DFT results

Formula & Symmetry & System & Functional & Remark & Surface energy σ [J/m^2] \\
\hline
(110) Ru$_5$Nb$_2$Ti$_3$ surface & No. 123 & 8.7 Å thick layer & LDA & doubtful: it includes the strain energy of another functional's geometry & 2.85 \\
(010) InRh$_2$Y$_2$ surface & No. 71 & 11.6 Å thick layer & vdW-DF3-opt1 & doubtful: it includes the strain energy of another functional's geometry & 1.63 \\